Within r2SCAN on r2SCAN+rVV10 geometries, a Cl atom (bonded to Al, and to Hf of the surface; one of 2 alike) of intact adsorbed AlCl3 on hydroxyl-covered monoclinic HfO<sub>2</sub>(-111) with OH densities of 2.3 nm⁻² (terminal) and 2.3 nm⁻² (bridging) (adsorbate coverage of 0.76 per nm²) is found to have a Bader charge of Cl (ground state) of -0.76 e, a Bader charge of Cl (with the core hole, counting its charge) of -0.01 e, an adsorbate's gain of Bader electrons with the core hole (which overstates the charge transfer) of 0.18 and a range of the initial-state Cl 2p3/2 shifts over the like atoms (highest less lowest) of 0.23 eV.